Calculated properties

HSE06 on r²SCAN+rVV10 geometries gives the 180° domain wall on (010) in polar orthorhombic (Pca21) Hf0.250Zr0.750O2 (with the tetragonal pattern reversed and the polar layers in register, which is locally Pbca, one random arrangement of 168 sites) (remark: not checked against measurements) a domain wall energy density of -8 mJ/m².